Simulation summary

A neutral gallium vacancy defect (site 1 of 2) in Al$_2$Ga$_2$In$_3$P$_7$ (R3m, #160) (42-atom cell, chemical potentials of the pure elements) was studied in GGA-PBEsol (remark: doubtful), where its defect formation enthalpy ΔH$_f$ equals 3.14 eV.

Within GGA-PBEsol, a neutral sulfur vacancy defect (next to 1 Cd and 3 Zn) in Zn$_4$Cd$_2$S$_3$Te$_3$ (P3m1, #156) (48-atom cell, chemical potentials of the pure elements) is found to have a defect formation enthalpy ΔH$_f$ of 2.79 eV.

Neutral antisite germanium on the nickel sublattice in Ni$_4$TiHf$_2$Ge$_4$ (Immm, #71) (33-atom cell, chemical potentials of the pure elements) was studied in SevenNet-l3i5 (machine-learned potential), where its defect formation enthalpy ΔH$_f$ equals 1.76 eV.

Within r2SCAN+D3(BJ)-ATM, a neutral germanium vacancy defect in Pt$_2$Ca$_2$Ge (Fdd2, #43) (30-atom cell, chemical potentials of the pure elements) is found to have a defect formation enthalpy ΔH$_f$ of 2.36 eV.